DFT results

* double perovskite strontium copper tungstate, (001)-oriented surface, top layer CuWO₄, then O, from the bulk band edges: r²SCAN electron affinity 4.51 eV
* SRO [No. 20], (001)-oriented surface, top layer a half-occupied layer of SrO, then O and Ru: r²SCAN work function 3.84 eV [experiment: SrRuO3 (Pnma): work function = 5.3 eV]
* B₅IMg₈N₁₀ [No. 74], V_{B}, Wyckoff position 8h (0, 0.11, 0.1): HSE transition level above valence band (+3/+2) 0.48 eV, transition level below conduction band (+3/+2) 3.46 eV, transition level above valence band (+2/+1) 2.27 eV, transition level below conduction band (+2/+1) 1.66 eV, transition level above valence band (+1/0) 2.58 eV, transition level below conduction band (+1/0) 1.35 eV
* CoRu₃ [No. 187], Mn in dilute solid solution: r²SCAN (remark: it replaces Co) heat of solution at saturation -0.01 eV, change of volume 2.6 Å³ per solute atom, solute moment -3.3 μB
* BeHgSe₂ [No. 122], Seᵢ: r2SCAN with HSE06 band edges unpaired electrons (charge +2) 0.00, unpaired electrons (charge +1) 1, unpaired electrons (charge 0) 0.00
* In₂O₃Ti [No. 62], (101)-oriented surface, top layer In, then In and O, from the bulk band edges: HSE electron affinity 3.15 eV
* ordered Mg₀.₅Cd₀.₅O [No. 166]: r2SCAN with HSE06 band edges p type limit above valence band 0.64 eV, n type limit below conduction band -0.32 eV
* As₂Ba₃P₄Sr₃ [No. 189], (112̄0)-oriented surface, top layer a half-occupied layer of Sr, then 2 Ba and, on the other side, top layer a half-occupied layer of Sr, then 2 Sr: r2SCAN+rVV10 mean surface energy 0.87 J/m², mean tensile surface stress averaged over directions 0.5 N/m
* 4H-SiC [P63mc], C on Si's site next to O on C's site: HSE (remark: shallow levels aren't counted) highest stable charge 2 e, lowest stable charge 0 e
* BCNiY [No. 129], (100)-oriented surface, top layer BCNiY, then BCNiY: r²SCAN tensile surface stress averaged over directions 0.2 N/m
* Cu₂Mg₂Sb₄Sr₃ [No. 164], (0001)-oriented surface, top layer Mg, then Sb: r2SCAN+rVV10 surface energy 0.69 J/m2
* BaYZn3GaO7 [P63mc], neutral Ba vacancy, Ba-rich: r²SCAN (remark: Another defect let the crystal relax to a form that is 5 meV per atom lower, so the crystal is unstable at 0 K, and these numbers are for the undistorted form) formation energy 8.03 eV
* titanium [No. 63], (001)-oriented surface, top layer Ti, then Ti: r²SCAN work function 4.03 eV [experiment: Ti (P63/mmc): work function = 4.3 eV]
* BaFGaO₄Sr₂ [No. 140], (101)-oriented surface, top layer a half-occupied layer of O₂F, then Sr, from the bulk band edges: HSE electron affinity 0.53 eV
* CsFHgI₂ [No. 11]: r2SCAN+rVV10 energy above hull 19 meV/atom, cohesive energy 2.44 eV/atom, density 5.66 g/cm³, formation energy with spin-orbit coupling -1.366 eV/atom
* Li2Pr2Ge3 [Cmcm], neutral Ge vacancy, site 8f at 0 0.06 0.57, Ge-rich: r²SCAN formation energy 1.83 eV